DFT results

Ta3W2Mo3 in Immm (+2.4% uniaxial strain along [010], other dimensions held) was studied in PBEsol, where its DOS near EF (about ±0.2 eV) equals 0.474 states/eV per atom, its strain energy equals 11.32 meV/atom and its longitudinal stress in uniaxial tension (+) or compression (−) equals 9.239 GPa.
Within GAM, Zr4FeAl2O in P-3m1 is found to have a DOS near EF (about ±0.2 eV) of 0.761 states/eV per atom.
Within AM05, Al₅Ni₄Ru in P3m1 (at a pressure of 2 GPa) is found to have a DOS near EF (about ±0.2 eV) of 0.668 states/eV per atom.
Au₂GaRhSc₄ in R3̄m (at a pressure of 6 GPa) was studied in r2SCAN, where its DOS near EF (about ±0.2 eV) equals 0.574 states/eV per atom.
Pt2Mg3 in P-3m1 was studied in HSE06, where its DOS near EF (about ±0.2 eV) equals 0.312 states/eV per atom, its Hill-averaged shear modulus GH equals 35.62 GPa, its E_VRH equals 94.47 GPa, its elastic stiffness c11 equals 134.6 GPa, its elastic stiffness c12 equals 70.76 GPa and its elastic stiffness c13 equals 60.41 GPa.
Within WC, YScAu2Si2 in P3m1 is found to have a DOS near EF (about ±0.2 eV) of 0.495 states/eV per atom.
NiAs-type VS in P63/mmc (at 2.5 GPa) was studied in AM05, where its DOS near EF (about ±0.2 eV) equals 0.692 states/eV per atom and its Fermi-surface average of vF equals 3.888 10⁵ m/s.
C₂GaOTi₄ in P6̄m2 was studied in AM05, where its DOS near EF (about ±0.2 eV) equals 0.368 states/eV per atom.